DFT results

vacancy-ordered double perovskite cesium hexabromopalladate(IV) in Fm-3m; rev-vdW-DF2; E_f -1.07 eV per atom
CoSeCl in Pmmn; r²SCAN+rVV10; E_f -0.59 eV per atom
LaNi5H4 in P3m1; r²SCAN; E_f -0.19 eV per atom
LiLaTi2O6 in R3; GGA-PBEsol; E_f -3.12 eV per atom